Calculated properties

Ru(cyclo[CH2CHCHCHCHCH]) adsorbed on Ru(0001) precovered with 3.9 CO per nm², 1.02 nm² cell
functional: rev-vdW-DF2
q_ads (Bader): 0.34 e
change in work function due to adsorption: -0.98 eV
highest unscaled harmonic adsorbate frequency ω_max: 3112 1/cm

HCO adsorbed on Mo(321) precovered with 1.2 C6H6 per nm², 1.67 nm² cell
functional: rev-vdW-DF2
q_ads (Bader): -1.20 e
change in work function due to adsorption: 0.03 eV
highest unscaled harmonic adsorbate frequency ω_max: 2919 1/cm

(CH3)2NNH2 adsorbed on CO-precovered Ir(111) with 7.8 CO per nm², slab cell with a surface area of 1.03 nm²
functional: rev-vdW-DF2
remark: the layer rearranges into a higher form than its reference, and a lower one may exist
q_ads (Bader): 0.40 e
change in work function due to adsorption: -1.01 eV
highest unscaled harmonic adsorbate frequency ω_max: 3304 1/cm

MoOCl4 adsorbed on the clean Si-Co-Si-terminated CoSi2(111) surface, adsorbed as the whole molecule, 0.91 per square nanometre
functional: r2SCAN+rVV10
remark: partly dissociated, with a bond stretched by over 18%; at best metastable, as a reacted form is lower in r2SCAN+rVV10
adsorbate net charge from Bader analysis: -2.17 e
adsorbate-induced work function change: 0.28 eV
adsorbate magnetic moment, Hirshfeld spin analysis, magnitude: 1.94 μB

HCOOH* on Rh(211) with C5H5 preadsorbed at 1.7 nm⁻², slab cell with a surface area of 1.78 nm²
functional: rev-vdW-DF2
remark: the search may have missed a lower arrangement of the layer
q_ads (Bader): -0.06 e
change in work function due to adsorption: -0.18 eV
highest unscaled harmonic adsorbate frequency ω_max: 2989 1/cm